Computed values

When Cu2O (C2/m) (element: Cu) is calculated with harmonic phonons in HSE06 (as a correction to r2SCAN's), the root-mean-square displacement of Cu along one axis at 0 K by HSE06 is 0.0507 Å and the root-mean-square displacement of Cu along one axis at 298 K by HSE06 is 0.127 Å.